Simulation summary

formula & system & theory & remark & core-level Hf 4f7/2 binding-energy shift (relative to the substrate's own line) [eV] \\
\hline
clean m-HfO$_2$(001) & surface Hf atom (bonded to 6 O, and to F of the adsorbate; 1.1 Å below the adsorbate-free surface's top heavy atom) beside reacted WF6 (split into F5OW (with O from the slab, on Hf) and F (on Hf)), adsorbed at a surface density of 0.95 × 10¹⁴ per cm² & PBEsol ΔSCF on r2SCAN+rVV10 geometries & its lab check passed, but had no case like this; the surface is metastable, as it has a lower form; other products may be lower; less sure for a transition metal in a compound & -0.13 \\